DFT results

double perovskite Ba2ScNbO6 in Fm-3m
functional: PBEsol0
calculated E_g^dir: 4.967 eV

MoAsF in #160, +2.25% uniaxial strain along [1-100], other dimensions held
functional: PBE+D3(BJ)
calculated E_g^dir: 1.306 eV

wurtzite AlN in P63mc
functional: r2SCAN+D3(BJ)
calculated E_g^dir: 5.010 eV
measured: band gap = 6.2 eV (2H, 300 K)

HfSiO4 in P2, -2.25% uniaxial strain along [010]
functional: HSE06@PBE
calculated E_g^dir: 6.392 eV